DFT results

Calculations on cubic Nb6IrAu in Pm-3, no. 200 with PBEsol yield a N(E) within ~0.4 eV of EF of 0.908 states/eV per atom, an arithmetic mean of the Voigt and Reuss shear moduli of 92.28 GPa, a VRH-averaged elastic modulus E of 242.9 GPa, a C11 of 410.4 GPa, a C12 of 125.7 GPa and a C44 of 68.55 GPa.
Calculations on Sr_Ba in tetragonal BaPt2Ga2 in I4/mmm, no. 139 (1/5 substitution) with HSE06 (remark: doubtful: it includes the strain energy of another functional's geometry) yield a substitutional energy of -0.16 eV.